Relaxed structures from a DFT study of cyclo[C(CH3)CH2CH2CHCH] adsorbed on Al-terminated D023-ZrAl3(110)

They can include metastable forms and reference structures, such as a clean host or a free molecule. Learned potentials proposed many of the starting structures, and made any amorphous part.

A slab (Al66C6H9Zr18), relaxed in rev-vdW-DF2 with the first 48 atoms held:
99
Lattice="12.1265 0 0 -0.2084 12.1247 0 0 0 25" pbc="T T F"
Al 6.063 0 6
Al 0.993 1.01 6
Al 8.05 2.021 6
Al 2.979 3.031 6
Al 10.036 4.042 6
Al 4.966 5.052 6
Al -0.104 6.062 6
Al 6.952 7.073 6
Al 1.882 8.083 6
Al 8.938 9.094 6
Al 3.869 10.104 6
Al 10.925 11.114 6
Al 3.529 0.505 7.417
Zr 10.662 1.439 7.417
Zr 5.437 2.602 7.417
Al 0.444 3.537 7.417
Al 7.502 4.546 7.417
Zr 2.508 5.481 7.417
Zr 9.41 6.644 7.417
Al 4.416 7.579 7.417
Al 11.474 8.588 7.417
Zr 6.481 9.523 7.417
Zr 1.256 10.685 7.417
Al 8.389 11.62 7.417
Al 6.063 0 8.834
Al 0.993 1.01 8.834
Al 8.05 2.021 8.834
Al 2.979 3.031 8.834
Al 10.036 4.042 8.834
Al 4.966 5.052 8.834
Al -0.104 6.062 8.834
Al 6.952 7.073 8.834
Al 1.882 8.083 8.834
Al 8.938 9.094 8.834
Al 3.869 10.104 8.834
Al 10.925 11.114 8.834
Zr 3.451 0.581 10.25
Al 10.584 1.516 10.25
Al 5.515 2.525 10.25
Zr 0.522 3.46 10.25
Zr 7.423 4.623 10.25
Al 2.43 5.558 10.25
Al 9.488 6.567 10.25
Zr 4.495 7.502 10.25
Zr 11.396 8.665 10.25
Al 6.403 9.599 10.25
Al 1.334 10.608 10.25
Zr 8.467 11.543 10.25
Al 8.049 2.02 11.585
Al 10.035 4.042 11.585
Al 12.018 6.06 11.586
Al 1.883 8.082 11.583
Al 3.869 10.104 11.585
Al 5.856 12.121 11.589
Al 1.007 1.024 11.713
Al 2.967 3.018 11.719
Al 4.978 5.062 11.72
Al 6.938 7.058 11.718
Al 8.95 9.106 11.728
Al 10.922 11.112 11.695
Zr 10.655 1.45 13.046
Zr 5.448 2.585 13.047
Zr 2.493 5.491 13.045
Zr 9.406 6.632 13.044
Zr 6.467 9.52 13.041
Zr 1.266 10.678 13.047
Al 3.477 0.56 13.412
Al 0.498 3.49 13.403
Al 7.439 4.594 13.403
Al 4.468 7.514 13.404
Al 11.351 8.698 13.428
Al 8.497 11.505 13.401
Al 8.052 2.003 14.232
Al 10.032 4.046 14.23
Al 12.008 6.083 14.232
Al 1.866 8.082 14.227
Al 3.871 10.099 14.23
Al 5.875 12.108 14.239
Al 1.017 1.043 14.501
Al 2.968 3.022 14.525
Al 4.973 5.058 14.528
Al 6.922 7.038 14.521
Al 11.008 11.189 14.604
Al 8.864 9.036 14.708
H 0.163 8.922 16.525
C 9.278 9.49 16.669
H 10.337 7.531 16.849
C 9.942 10.811 16.823
H 9.403 11.762 16.756
H 8.277 9.489 17.132
C 11.26 10.71 17.19
H 1.045 11.718 17.167
C 10.272 8.509 17.349
H 11.973 0.68 17.395
C 11.631 9.251 17.354
C 0.045 11.809 17.625
H 0.081 9.091 18.28
H 9.95 8.321 18.388
H 0.193 11.745 18.718

A slab (Al66C6H9Zr18), relaxed in rev-vdW-DF2 with the first 48 atoms held:
99
Lattice="12.1265 0 0 -0.2084 12.1247 0 0 0 25" pbc="T T F"
Al 6.063 0 6
Al 0.993 1.01 6
Al 8.05 2.021 6
Al 2.979 3.031 6
Al 10.036 4.042 6
Al 4.966 5.052 6
Al -0.104 6.062 6
Al 6.952 7.073 6
Al 1.882 8.083 6
Al 8.938 9.094 6
Al 3.869 10.104 6
Al 10.925 11.114 6
Al 3.529 0.505 7.417
Zr 10.662 1.439 7.417
Zr 5.437 2.602 7.417
Al 0.444 3.537 7.417
Al 7.502 4.546 7.417
Zr 2.508 5.481 7.417
Zr 9.41 6.644 7.417
Al 4.416 7.579 7.417
Al 11.474 8.588 7.417
Zr 6.481 9.523 7.417
Zr 1.256 10.685 7.417
Al 8.389 11.62 7.417
Al 6.063 0 8.834
Al 0.993 1.01 8.834
Al 8.05 2.021 8.834
Al 2.979 3.031 8.834
Al 10.036 4.042 8.834
Al 4.966 5.052 8.834
Al -0.104 6.062 8.834
Al 6.952 7.073 8.834
Al 1.882 8.083 8.834
Al 8.938 9.094 8.834
Al 3.869 10.104 8.834
Al 10.925 11.114 8.834
Zr 3.451 0.581 10.25
Al 10.584 1.516 10.25
Al 5.515 2.525 10.25
Zr 0.522 3.46 10.25
Zr 7.423 4.623 10.25
Al 2.43 5.558 10.25
Al 9.488 6.567 10.25
Zr 4.495 7.502 10.25
Zr 11.396 8.665 10.25
Al 6.403 9.599 10.25
Al 1.334 10.608 10.25
Zr 8.467 11.543 10.25
Al 6.063 0 11.584
Al 8.052 2.021 11.584
Al 10.038 4.038 11.586
Al -0.105 6.064 11.585
Al 1.882 8.085 11.581
Al 3.865 10.106 11.584
Al 1.01 1.028 11.729
Al 2.982 3.033 11.697
Al 4.985 5.071 11.723
Al 6.936 7.056 11.724
Al 8.943 9.098 11.707
Al 10.911 11.099 11.713
Zr 10.659 1.432 13.034
Zr 5.458 2.594 13.042
Zr 2.501 5.5 13.043
Zr 9.42 6.625 13.046
Zr 6.461 9.532 13.046
Zr 1.244 10.689 13.048
Al 3.432 0.591 13.443
Al 0.53 3.438 13.433
Al 7.446 4.604 13.415
Al 4.478 7.521 13.418
Al 11.401 8.658 13.44
Al 8.471 11.543 13.447
Al 6.063 0 14.229
Al 8.069 2.01 14.229
Al 10.051 4.019 14.233
Al -0.104 6.058 14.232
Al 1.877 8.095 14.224
Al 3.852 10.118 14.23
Al 3.014 3.064 14.485
Al 4.985 5.069 14.54
Al 6.938 7.057 14.542
Al 8.922 9.076 14.495
Al 10.938 11.106 14.605
Al 0.994 1.015 14.734
H 1.066 9.909 16.569
C 0.76 0.804 16.78
H 2.491 11.819 16.837
H 10.623 0.721 16.912
C 11.566 0.171 16.982
H 0.821 1.813 17.216
H 10.393 9.067 17.233
C 11.439 10.963 17.288
C 0.768 10.562 17.413
C 1.542 11.903 17.393
H 9.339 10.484 17.52
C 10.332 10.055 17.721
H 0.942 9.978 18.333
H 2.005 0.08 18.424
H 10.411 9.87 18.808

A slab (Al66C6H9Zr18), relaxed in rev-vdW-DF2 with the first 48 atoms held:
99
Lattice="12.1265 0 0 -0.2084 12.1247 0 0 0 25" pbc="T T F"
Al 6.063 0 6
Al 0.993 1.01 6
Al 8.05 2.021 6
Al 2.979 3.031 6
Al 10.036 4.042 6
Al 4.966 5.052 6
Al -0.104 6.062 6
Al 6.952 7.073 6
Al 1.882 8.083 6
Al 8.938 9.094 6
Al 3.869 10.104 6
Al 10.925 11.114 6
Al 3.529 0.505 7.417
Zr 10.662 1.439 7.417
Zr 5.437 2.602 7.417
Al 0.444 3.537 7.417
Al 7.502 4.546 7.417
Zr 2.508 5.481 7.417
Zr 9.41 6.644 7.417
Al 4.416 7.579 7.417
Al 11.474 8.588 7.417
Zr 6.481 9.523 7.417
Zr 1.256 10.685 7.417
Al 8.389 11.62 7.417
Al 6.063 0 8.834
Al 0.993 1.01 8.834
Al 8.05 2.021 8.834
Al 2.979 3.031 8.834
Al 10.036 4.042 8.834
Al 4.966 5.052 8.834
Al -0.104 6.062 8.834
Al 6.952 7.073 8.834
Al 1.882 8.083 8.834
Al 8.938 9.094 8.834
Al 3.869 10.104 8.834
Al 10.925 11.114 8.834
Zr 3.451 0.581 10.25
Al 10.584 1.516 10.25
Al 5.515 2.525 10.25
Zr 0.522 3.46 10.25
Zr 7.423 4.623 10.25
Al 2.43 5.558 10.25
Al 9.488 6.567 10.25
Zr 4.495 7.502 10.25
Zr 11.396 8.665 10.25
Al 6.403 9.599 10.25
Al 1.334 10.608 10.25
Zr 8.467 11.543 10.25
Al 6.065 0.004 11.586
Al 8.049 2.022 11.585
Al 10.036 4.043 11.585
Al -0.1 6.062 11.589
Al 1.882 8.083 11.585
Al 3.87 10.103 11.584
Al 0.995 1.014 11.695
Al 2.967 3.02 11.728
Al 4.98 5.066 11.718
Al 6.942 7.061 11.72
Al 8.952 9.106 11.719
Al 10.912 11.101 11.713
Zr 10.65 1.446 13.045
Zr 5.448 2.607 13.045
Zr 2.511 5.496 13.04
Zr 9.427 6.633 13.047
Zr 6.471 9.538 13.045
Zr 1.263 10.677 13.048
Al 3.414 0.628 13.431
Al 0.559 3.432 13.4
Al 7.452 4.609 13.403
Al 4.481 7.529 13.405
Al 11.418 8.639 13.412
Al 8.437 11.566 13.404
Al 6.041 0.014 14.232
Al 8.044 2.024 14.23
Al 10.053 4.039 14.233
Al -0.087 6.043 14.239
Al 1.887 8.081 14.23
Al 3.869 10.12 14.227
Al 4.999 5.084 14.52
Al 6.947 7.066 14.528
Al 8.948 9.105 14.525
Al 10.892 11.091 14.501
Al 0.916 0.93 14.604
Al 3.034 3.108 14.707
H 2.968 11.812 16.531
H 0.315 2.554 16.747
C 2.584 2.696 16.669
H 4.551 1.651 16.849
C 1.269 2.022 16.822
H 2.578 3.698 17.13
C 1.379 0.704 17.19
H 0.182 10.909 17.168
C 3.573 1.71 17.35
H 11.414 0.18 17.378
C 2.841 0.344 17.358
C 0.077 11.91 17.621
H 2.796 11.897 18.286
H 3.761 2.036 18.387
H 0.131 11.766 18.715

A slab (Al66C6H9Zr18), relaxed in rev-vdW-DF2 with the first 48 atoms held:
99
Lattice="12.1265 0 0 -0.2084 12.1247 0 0 0 25" pbc="T T F"
Al 6.063 0 6
Al 0.993 1.01 6
Al 8.05 2.021 6
Al 2.979 3.031 6
Al 10.036 4.042 6
Al 4.966 5.052 6
Al -0.104 6.062 6
Al 6.952 7.073 6
Al 1.882 8.083 6
Al 8.938 9.094 6
Al 3.869 10.104 6
Al 10.925 11.114 6
Al 3.529 0.505 7.417
Zr 10.662 1.439 7.417
Zr 5.437 2.602 7.417
Al 0.444 3.537 7.417
Al 7.502 4.546 7.417
Zr 2.508 5.481 7.417
Zr 9.41 6.644 7.417
Al 4.416 7.579 7.417
Al 11.474 8.588 7.417
Zr 6.481 9.523 7.417
Zr 1.256 10.685 7.417
Al 8.389 11.62 7.417
Al 6.063 0 8.834
Al 0.993 1.01 8.834
Al 8.05 2.021 8.834
Al 2.979 3.031 8.834
Al 10.036 4.042 8.834
Al 4.966 5.052 8.834
Al -0.104 6.062 8.834
Al 6.952 7.073 8.834
Al 1.882 8.083 8.834
Al 8.938 9.094 8.834
Al 3.869 10.104 8.834
Al 10.925 11.114 8.834
Zr 3.451 0.581 10.25
Al 10.584 1.516 10.25
Al 5.515 2.525 10.25
Zr 0.522 3.46 10.25
Zr 7.423 4.623 10.25
Al 2.43 5.558 10.25
Al 9.488 6.567 10.25
Zr 4.495 7.502 10.25
Zr 11.396 8.665 10.25
Al 6.403 9.599 10.25
Al 1.334 10.608 10.25
Zr 8.467 11.543 10.25
Al 8.045 2.016 11.57
Al -0.101 6.058 11.594
Al 1.886 8.088 11.572
Al 3.869 10.106 11.583
Al 5.853 12.123 11.582
Al 1.002 1.027 11.719
Al 2.962 3.021 11.717
Al 10.04 4.04 11.66
Al 4.979 5.065 11.714
Al 6.946 7.057 11.715
Al 8.951 9.1 11.711
Al 10.913 11.102 11.715
Zr 10.644 1.433 13.035
Zr 5.435 2.594 13.043
Zr 2.507 5.498 13.037
Zr 9.429 6.639 13.036
Zr 6.471 9.529 13.043
Zr 1.262 10.688 13.049
Al 0.436 3.531 13.348
Al 3.45 0.58 13.43
Al 7.476 4.589 13.416
Al 4.492 7.515 13.418
Al 11.42 8.646 13.43
Al 8.446 11.55 13.406
Al 6.056 0.001 14.229
Al 8.037 1.997 14.209
Al 1.903 8.091 14.207
Al 3.867 10.109 14.231
Al -0.086 6.091 14.335
Al 0.973 1.066 14.539
Al 2.938 3.042 14.531
Al 10.011 4.017 14.494
Al 4.977 5.058 14.529
Al 6.962 7.052 14.526
Al 8.944 9.097 14.523
Al 10.912 11.114 14.538
H 0.525 4.275 16.516
C 10.381 4.268 16.516
H 9.968 7.325 16.503
C 11.733 4.853 16.659
H 8.497 5.451 16.714
H 10.319 3.249 16.933
C 11.717 6.167 17.045
H 0.702 8.024 16.976
C 9.463 5.298 17.225
H 1.715 6.559 17.15
C 10.29 6.606 17.285
C 0.756 7.018 17.43
H 9.233 4.95 18.247
H 10.193 7.138 18.247
H 0.754 7.174 18.523

A slab (Al66C6H9Zr18), relaxed in rev-vdW-DF2 with the first 48 atoms held:
99
Lattice="12.1265 0 0 -0.2084 12.1247 0 0 0 25" pbc="T T F"
Al 6.063 0 6
Al 0.993 1.01 6
Al 8.05 2.021 6
Al 2.979 3.031 6
Al 10.036 4.042 6
Al 4.966 5.052 6
Al -0.104 6.062 6
Al 6.952 7.073 6
Al 1.882 8.083 6
Al 8.938 9.094 6
Al 3.869 10.104 6
Al 10.925 11.114 6
Al 3.529 0.505 7.417
Zr 10.662 1.439 7.417
Zr 5.437 2.602 7.417
Al 0.444 3.537 7.417
Al 7.502 4.546 7.417
Zr 2.508 5.481 7.417
Zr 9.41 6.644 7.417
Al 4.416 7.579 7.417
Al 11.474 8.588 7.417
Zr 6.481 9.523 7.417
Zr 1.256 10.685 7.417
Al 8.389 11.62 7.417
Al 6.063 0 8.834
Al 0.993 1.01 8.834
Al 8.05 2.021 8.834
Al 2.979 3.031 8.834
Al 10.036 4.042 8.834
Al 4.966 5.052 8.834
Al -0.104 6.062 8.834
Al 6.952 7.073 8.834
Al 1.882 8.083 8.834
Al 8.938 9.094 8.834
Al 3.869 10.104 8.834
Al 10.925 11.114 8.834
Zr 3.451 0.581 10.25
Al 10.584 1.516 10.25
Al 5.515 2.525 10.25
Zr 0.522 3.46 10.25
Zr 7.423 4.623 10.25
Al 2.43 5.558 10.25
Al 9.488 6.567 10.25
Zr 4.495 7.502 10.25
Zr 11.396 8.665 10.25
Al 6.403 9.599 10.25
Al 1.334 10.608 10.25
Zr 8.467 11.543 10.25
Al 8.05 2.021 11.584
Al 10.034 4.045 11.585
Al 12.02 6.062 11.582
Al 1.88 8.084 11.585
Al 3.872 10.102 11.586
Al 5.855 12.122 11.584
Al 1.01 1.027 11.724
Al 2.961 3.012 11.723
Al 4.965 5.05 11.698
Al 6.935 7.056 11.728
Al 8.953 9.108 11.713
Al 10.922 11.111 11.705
Zr 10.653 1.46 13.045
Zr 5.446 2.581 13.042
Zr 2.49 5.489 13.043
Zr 9.405 6.657 13.049
Zr 6.488 9.525 13.033
Zr 1.276 10.676 13.046
Al 3.47 0.56 13.415
Al 0.503 3.478 13.418
Al 7.416 4.639 13.44
Al 4.519 7.494 13.437
Al 11.402 8.661 13.441
Al 8.468 11.539 13.446
Al 8.05 2.022 14.229
Al 10.023 4.06 14.232
Al 12.01 6.069 14.226
Al 1.887 8.083 14.232
Al 3.892 10.089 14.233
Al 5.866 12.106 14.229
Al 1.009 1.026 14.542
Al 2.963 3.012 14.54
Al 4.936 5.016 14.485
Al 10.944 11.134 14.489
Al 8.944 9.083 14.613
Al 6.954 7.066 14.729
H 10.262 7.006 16.601
H 8.443 5.471 16.804
C 7.176 7.31 16.779
H 7.09 9.57 16.877
C 7.709 8.672 16.957
H 6.177 7.177 17.223
C 9.052 8.698 17.239
H 10.869 9.881 17.243
C 8.281 6.399 17.378
C 9.559 7.279 17.411
H 9.368 10.834 17.438
C 9.858 9.88 17.684
H 8.002 6.1 18.402
H 10.12 7.178 18.355
H 9.996 9.84 18.78
